Calculated properties

Within r²SCAN, vacancy-mediated Ca diffusion in hexagonal B2Ti (P6/mmm) (substitutional on the Ti site, paired with V_Ti) is found to have a q_Bader(Ca) at the transition state of 1.11 e, a magnetic moment of Ca at the transition state of 0 Bohr magnetons, a transition-state relaxation volume of 12.0 Å3, a shortest Ca–B separation in the transition-state geometry of 2.43 angstrom and a shortest Ca–Ti separation in the transition-state geometry of 2.60 angstrom. Ca on Os's site in Os (P63/mmc) was studied in r²SCAN, where its Ca Bader charge equals 1.15 e, its Ca site moment, m(Ca) equals 0 Bohr magnetons, its Ω_rel equals 6.8 Å3 and its shortest Ca-Os interatomic distance equals 2.76 angstrom.